DFT (PBEsol) predicts that Pd substituting for Cu (site 1 of 7) in Ni5Cu7 (P3m1) (4.76% Pd) has a density of states N(E) averaged over approximately EF ± 0.4 eV of 0.960 states/eV per atom and a largest on-site spin moment of 0.591 Bohr magnetons.
HLE17 gives As substituting for Si in Ca2Ir3Si (R-3m) (1 in 4) a density of states N(E) averaged over approximately EF ± 0.4 eV of 0.467 states/eV per atom.
r2SCAN meta-GGA predicts that CaLaIr (Pnma) has a density of states N(E) averaged over approximately EF ± 0.4 eV of 0.580 states/eV per atom.
HSE06 hybrid DFT predicts that MnFe6CoB4 (Cmm2) has a density of states N(E) averaged over approximately EF ± 0.4 eV of 0.279 states/eV per atom, a spin polarization around the Fermi energy of -20.99 % and a largest on-site spin moment of 3.226 Bohr magnetons.
DFT-LDA gives Pd4CuAg (P-1) a density of states N(E) averaged over approximately EF ± 0.4 eV of 1.283 states/eV per atom.
r2SCAN meta-GGA predicts that the point defect Vac_{Si}[0] (site 4 of 5) in Ru8GeSi7 (P4/mmm) (cell size N_atoms = 32) has a density of states N(E) averaged over approximately EF ± 0.4 eV of 0.252 states/eV per atom.
DFT (PBEsol) gives the point defect Vac_{Mo}[0] (site 3 of 3) in TiMo3C2N2 (P3m1) (cell size N_atoms = 32) a density of states N(E) averaged over approximately EF ± 0.4 eV of 0.441 states/eV per atom, a net spin magnetic moment per cell of 0.000 Bohr magnetons and a largest on-site spin moment of 0.000 Bohr magnetons.
TM predicts that the point defect P_{Ge} (next to 1 Ge, 1 Si and 2 Sn) in Sn2SiGe2 (Cm) (25% P doping) has a density of states N(E) averaged over approximately EF ± 0.4 eV of 0.268 states/eV per atom.
HSE06 hybrid DFT gives the point defect Ga_{Al} (8-fold site) in HfNi4Al3 (R-3m) (1 in every 12 substituted) a density of states N(E) averaged over approximately EF ± 0.4 eV of 0.381 states/eV per atom.
r2SCAN meta-GGA predicts that the point defect Ge_{Ga} in Sc4Pd2CuGa (R-3m) (1 in every 4 substituted) has a density of states N(E) averaged over approximately EF ± 0.4 eV of 0.628 states/eV per atom.
DFT (PBEsol) gives the point defect Br_{Se} (4-fold site) in Chevrel-phase LaMo6Se8 (1 in every 16 substituted) a density of states N(E) averaged over approximately EF ± 0.4 eV of 0.305 states/eV per atom.
HSEsol predicts that the point defect Ta_{Zr} (14-fold site) in Zr5Ga4 (P6_3/mcm) (1 in every 20 substituted) has a density of states N(E) averaged over approximately EF ± 0.4 eV of 0.660 states/eV per atom.
r2SCAN meta-GGA gives WRh2 (Pnma) a density of states N(E) averaged over approximately EF ± 0.4 eV of 0.540 states/eV per atom.
HSE06 hybrid DFT gives MnPd2Ga (P4/mmm) (remark: doubtful: it relaxed to a cell whose proportions differ from the given one's by over 8%) a density of states N(E) averaged over approximately EF ± 0.4 eV of 0.358 states/eV per atom, a spin polarization around the Fermi energy of -16.63 % and a largest on-site spin moment of 4.482 Bohr magnetons.
HISS predicts that SrCaAg4Al4 (Imma) has a density of states N(E) averaged over approximately EF ± 0.4 eV of 0.412 states/eV per atom and a mixing enthalpy with respect to P4/nmm SrAg2Al2 and P4/nmm CaAg2Al2 of -0.325 meV per atom.
DFT (PBEsol) predicts that Sr3FeN3 (P6_3/m) has a density of states N(E) averaged over approximately EF ± 0.4 eV of 0.381 states/eV per atom and a largest on-site spin moment of 1.446 Bohr magnetons.